[DD-PBE0 on HSE06 geometries] 4H-SiC, B(Si)–F(i) center, 4H, defect at Si(k), charge state -1 with S = 1/2, symmetry close to C1 (remark: this charge is never the stable one): net spin magnetization summed over all B sites = 0.01 electrons, net spin magnetization summed over all C sites = 0.74 electrons, net spin magnetization summed over all F sites = 0.08 electrons, net spin magnetization summed over all Si sites = 0.17 electrons
[r2SCAN on HSE06 geometries] h-BN (P63/mmc), B on N's site next to B on N's site, at the measured lattice, charge -1, spin 1/2, about Cs symmetry: net spin magnetization summed over all B sites = 0.87 electrons, net spin magnetization summed over all N sites = 0.13 electrons